First-principles data

Mg2In5Bi intermetallic (Pbam, orthorhombic)
functional: r2SCAN
nearest-neighbour bond length d(Mg–Bi): 3.19 Å
first-neighbor distance r(In–In): 3.21 Å
nearest-neighbour bond length d(Mg–In): 3.21 Å

Li3Pb2USe6 (C2/m)
functional: r2SCAN+rVV10
nearest-neighbour bond length d(Li–Se): 2.72 Å
nearest-neighbour bond length d(U–Se): 2.75 Å
nearest-neighbour bond length d(Pb–Se): 3.02 Å

CsTl2TiBr6 (cesium thallium titanium bromide) (C2/m, monoclinic)
functional: r2SCAN+U+rVV10
nearest-neighbour bond length d(Ti–Br): 2.58 Å
nearest-neighbour bond length d(Tl–Br): 3.17 Å
nearest-neighbour bond length d(Cs–Br): 3.45 Å

Pt2CuZn4 intermetallic (P2_1/c, monoclinic)
functional: r2SCAN
nearest-neighbour bond length d(Cu–Zn): 2.45 Å
nearest-neighbour bond length d(Pt–Zn): 2.53 Å

Hf2NbSb (hafnium niobium antimonide) (P4/mmm, tetragonal)
functional: r2SCAN
nearest-neighbour bond length d(Hf–Nb): 2.99 Å
nearest-neighbour bond length d(Hf–Sb): 3.02 Å

IrInGa intermetallic (P-62m, hexagonal)
functional: r2SCAN
nearest-neighbour bond length d(Ir–Ga): 2.59 Å
nearest-neighbour bond length d(Ir–In): 2.76 Å

PbZnBr4 (lead zinc bromide) (I4_1/amd, tetragonal)
functional: r2SCAN+rVV10
nearest-neighbour bond length d(Zn–Br): 2.39 Å
nearest-neighbour bond length d(Pb–Br): 3.07 Å

MgHfPtZn intermetallic (F-43m, cubic)
functional: r2SCAN
nearest-neighbour bond length d(Hf–Pt): 2.80 Å
nearest-neighbour bond length d(Mg–Pt): 2.80 Å
nearest-neighbour bond length d(Mg–Zn): 2.80 Å

AgGaTe2 (silver gallium telluride) (P2_1/c, monoclinic)
functional: r2SCAN+rVV10
nearest-neighbour bond length d(Ga–Te): 2.63 Å
nearest-neighbour bond length d(Ag–Te): 2.79 Å

CsMnO4 (Pnma)
functional: r2SCAN
nearest-neighbour bond length d(Mn–O): 1.59 Å
nearest-neighbour bond length d(Cs–O): 3.10 Å

CrTaO4 (chromium tantalum oxide) (Pbcn, orthorhombic)
functional: r2SCAN+U
nearest-neighbour bond length d(Ta–O): 1.90 Å
nearest-neighbour bond length d(Cr–O): 2.01 Å

Ti2AsSe2 (R-3m)
functional: r2SCAN+rVV10
nearest-neighbour bond length d(Ti–Se): 2.56 Å
nearest-neighbour bond length d(Ti–As): 2.57 Å

Sr2IrGa3 intermetallic (P6_3/mmc, hexagonal)
functional: r2SCAN
first-neighbor distance r(Ga–Ga): 2.67 Å
nearest-neighbour bond length d(Ir–Ga): 2.68 Å
nearest-neighbour bond length d(Sr–Ga): 3.18 Å

C20H12Cl4N2O2 (P-1, triclinic)
functional: r2SCAN+rVV10
nearest-neighbour bond length d(H–O): 0.99 Å
nearest-neighbour bond length d(C–H): 1.08 Å
nearest-neighbour bond length d(C–N): 1.16 Å
nearest-neighbour bond length d(C–O): 1.32 Å
first-neighbor distance r(C–C): 1.38 Å
nearest-neighbour bond length d(C–Cl): 1.72 Å

Sr3HfRuO7 (strontium hafnium ruthenium oxide) (I4mm, tetragonal)
functional: r2SCAN
nearest-neighbour bond length d(Ru–O): 1.99 Å
nearest-neighbour bond length d(Hf–O): 2.01 Å
nearest-neighbour bond length d(Sr–O): 2.41 Å

HfZrNbAu intermetallic (P4mm, tetragonal)
functional: r2SCAN
nearest-neighbour bond length d(Hf–Nb): 2.92 Å
nearest-neighbour bond length d(Zr–Nb): 2.93 Å
nearest-neighbour bond length d(Hf–Au): 2.95 Å

Li4AgCu3F12 (Im-3)
functional: r2SCAN
nearest-neighbour bond length d(Cu–F): 1.85 Å
nearest-neighbour bond length d(Li–F): 1.99 Å
nearest-neighbour bond length d(Ag–F): 2.66 Å

Ba6Rh2PBr3 (C2/m, monoclinic)
functional: r2SCAN+rVV10
nearest-neighbour bond length d(Ba–Rh): 3.07 Å
nearest-neighbour bond length d(Ba–P): 3.14 Å
nearest-neighbour bond length d(Ba–Br): 3.44 Å

ZrRhAs (zirconium rhodium arsenide) (F-43m, cubic)
functional: r2SCAN
nearest-neighbour bond length d(Rh–As): 2.63 Å
nearest-neighbour bond length d(Zr–Rh): 2.63 Å

NaTiIO6 (P-31c, trigonal)
functional: r2SCAN
nearest-neighbour bond length d(I–O): 1.88 Å
nearest-neighbour bond length d(Ti–O): 1.97 Å
nearest-neighbour bond length d(Na–O): 2.45 Å

Y3RhGa3Ge2 (yttrium rhodium gallium germanide) (P-62m, hexagonal)
functional: r2SCAN
nearest-neighbour bond length d(Rh–Ga): 2.64 Å
nearest-neighbour bond length d(Ga–Ge): 2.74 Å
nearest-neighbour bond length d(Y–Rh): 2.85 Å

V5B2P (I4/mcm, tetragonal)
functional: r2SCAN
first-neighbor distance r(B–B): 1.86 Å
nearest-neighbour bond length d(V–B): 2.22 Å
nearest-neighbour bond length d(V–P): 2.42 Å

Cu2MgS2 (copper magnesium sulfide) (P-3m1, trigonal)
functional: r2SCAN
nearest-neighbour bond length d(Cu–S): 2.35 Å
nearest-neighbour bond length d(Mg–S): 2.62 Å

Cs2KP (P63/mmc)
functional: r2SCAN+rVV10
nearest-neighbour bond length d(K–P): 3.32 Å
first-neighbor distance r(Cs–Cs): 3.74 Å